First-principles data

1. PtRh2Te2 (Ibam): HSE06 computed electronic band gap 0.0 eV
2. triclinic C10H12Br2CuN4O2 (P-1): HSE06 computed electronic band gap 2.7 eV
3. trigonal AcCrPuO6 (P-31c): HSE06 computed electronic band gap 1.9 eV
4. rhombohedral La2MgHfO6 (R-3): HSE06 computed electronic band gap 6.3 eV
5. trigonal Ac3Ga5SnO14 (P321): HSE06 computed electronic band gap 4.8 eV
6. triclinic C11H9Br3Cu2N2O2 (P-1): HSE06 computed electronic band gap 2.9 eV
7. triclinic PdUSe6 (P-1): HSE06 computed electronic band gap 0.0 eV
8. rhombohedral Mn3VTe8 (R-3m): HSE06 computed electronic band gap 0.0 eV
9. Rb5ScO4 (Pmmn): HSE06 computed electronic band gap 3.1 eV
10. orthorhombic PrAsTe (Pnma): r2SCAN+rVV10 (remark: 4f levels left out) computed electronic band gap 0.2 eV
11. monoclinic Sc6SnSi2Se3 (C2/m): HSE06 computed electronic band gap 0.0 eV
12. orthorhombic MnPt14Ga (Amm2): r²SCAN computed electronic band gap 0.0 eV
13. C12H12ClNO3 (P-1): HSE06 computed electronic band gap 3.5 eV
14. CsTlMnCl4 (P21/m): r2SCAN+U+rVV10 computed electronic band gap 3.8 eV
15. BaZnSbH (P3m1): HSE06 computed electronic band gap 1.6 eV
16. Ac6OsO12 (R-3): r²SCAN computed electronic band gap 0.3 eV